DFT results

formula, system, functional, remark, result
aqueous [Cu(CH5N)(H2O)5]²⁺, "octahedral, doublet, ligand bound by 1 amine N; ligand, in any protonation state: methylamine", B3LYP-D4/C-PCM with no outer waters, -, oxygen–hydrogen bond length for the most positive hydrogen 0.972 Å; ZPVE 497.7 kJ/mol; Cu coordination number 6
Pca2₁ ZrO₂ with Ga on 3.12% and Nb on 3.12% of the cation sites, "mechanically free, single Zr₃₀GaNbO₆₄ SQS, monodomain, long axis as 1, polarization as 3, sign of P taken from the fluorite reference", DFT-LDA, not checked against measurements, elastic tensor component C44 82 GPa; elastic tensor component C55 88 GPa; elastic tensor component C66 123 GPa